| crystal | space group | functional | computed band gap Eg [eV] |
|---|---|---|---|
| orthorhombic Ti3Co2NiCuIn | Pmm2, orthorhombic | r2SCAN meta-GGA | 0.00 |
| rhombohedral Lu2Mn3Si | R-3m, rhombohedral | r2SCAN meta-GGA | 0.00 |
| MgMn2C | P63/mmc | r2SCAN meta-GGA | 0.00 |
| trigonal LiCaCuS2 | P3m1, trigonal | r2SCANh | 2.92 |